Computed values

When unstrained Fe (bcc, Im-3m) is measured, the ordered moment is 2.2 μB (for Fe, 0 K, neutron diffraction). LAK gives bcc Fe [Im-3m] (+1.2% uniaxial strain along [001]) a density of electronic states g(E) within roughly 0.2 eV on either side of the Fermi level of 0.594 states/eV per atom, a mean Fermi speed of 5.153 10⁵ m/s, a spin polarization P close to the Fermi level of -65.39 % and a largest atomic spin magnetic moment of 2.664 Bohr magnetons.

MACE-MPA-0 (machine-learned potential) predicts that ScInN2 [R-3m] has a G_VRH of 93.85 GPa, an E_Hill of 235.0 GPa, a second-order elastic constant C11 of 338.1 GPa, a second-order elastic constant C12 of 111.2 GPa, a second-order elastic constant C13 of 72.13 GPa and a second-order elastic constant C33 of 257.2 GPa.

PET-MAD-S 1.6 (machine-learned potential) predicts that V4C [Pm-3m] has a longitudinal sound speed in the polycrystalline material of 6.166 km s⁻¹, a vt (polycrystal) of 1.697 km s⁻¹ and a Debye temperature from elastic wave velocities of 249.4 K.

PBE predicts that In3AlN2As2 [R3m] has a density of electronic states g(E) within roughly 0.2 eV on either side of the Fermi level of 0.093 states/eV per atom.